{"compound": "GaFeI6", "space_group": "Cm, monoclinic", "system": "at p = 0.5 GPa", "method": "r2SCAN+D3(BJ)", "net spin moment [μB/atom]": 0.62}
{"compound": "MgMnRh2", "space_group": "Fm-3m", "system": "on the lattice of MgTaRh2", "method": "LAK", "net spin moment [μB/atom]": 1.16}
{"compound": "RhCoCl6", "space_group": "R-3, rhombohedral", "system": "at p = 12 GPa", "method": "revTPSS", "net spin moment [μB/atom]": 0.00}
{"compound": "FeGa3La4O12", "space_group": "P-1, triclinic", "method": "PBEsol", "net spin moment [μB/atom]": 0.25}